Calculated properties

crystal & symmetry & theory & shortest Al–Al bond length [Å] & NN La–Al separation [Å] \\
\hline
La3Al11 & Immm & DFT (r2SCAN) & 2.66 & 3.24 \\